Simulation summary

PBEsol gives an added Cu atom in cobalt disilicide (Fm-3m) (kick-out configuration on an Co site) (remark: not checked against measurements) a formation energy above that of the most favorable Cu site, at the Co-rich extreme where the formation energy of a native defect falls to zero of 0.13 eV, a formation energy above that of the most favorable Cu site, at the Si-rich extreme where the formation energy of a native defect falls to zero of 0.98 eV and a formation energy above that of the most favorable Cu site, for chemical potentials at the middle of their allowed range of 0.55 eV.